Computed values

We ran r2SCAN on grain-boundary self-diffusion of Au along the Σ5 (310)[001] STGB in fcc Au (remark: this method missed its lab check) and found that its Au vacancy migration energy along [001] is 0.26 eV, its gold self-interstitial migration barrier, [001] direction is 0.25 eV and its gold self-interstitial migration barrier, [1-30] direction is 0.25 eV.